Task: estimate the a mean-field microkinetic model on optB88-vdW//rev-vdW-DF2 (worse than guessing on published processes) result for thermal ALD of WSi2 on Si-terminated tetragonal WSi2(112) from W(C6H6)2, then Si2H6 (doses: 10 Pa for 2 s then 100 Pa for 10 s, with 5 s purges) (remark: this model missed its lab check; the model has no sink for the precursor's carbon, so any that stays limits growth; saturation is unsure, as dense layers rebuild the surface; no growth of WSi2, with solid SiC favoured; that may be false, as this functional puts deposition too far uphill).
Answer: net Si loading per cycle at T = 300 °C 0.00 atoms/nm², net W loading per cycle at T = 300 °C 0.00 atoms/nm², net Si loading per cycle at T = 400 °C 0.00 atoms/nm² and net W loading per cycle at T = 400 °C 0.00 atoms/nm²

Task: estimate the a mean-field microkinetic model on RPBE//rev-vdW-DF2 (worse than guessing on published processes) result for thermally driven atomic layer deposition of TiSi2 on TiSi2(111) (C54 phase, Si termination) with the [Ti(N(CH3)2)4] half-cycle followed by the SiH2I2 half-cycle (doses: 10 Pa for 2 s then 100 Pa for 10 s, with 5 s purges) (remark: this model missed its lab check; growth from the precursor alone may be false; the model has no sink for the precursor's carbon, so any that stays limits growth; saturation is unsure, as dense layers rebuild the surface; no growth of TiSi2; that may be false, as this functional puts deposition too far uphill).
Answer: net Si loading per cycle at T = 100 °C 0.00 atoms/nm², net Ti loading per cycle at T = 100 °C 0.00 atoms/nm², net Si loading per cycle at T = 200 °C 0.00 atoms/nm² and net Ti loading per cycle at T = 200 °C 0.00 atoms/nm²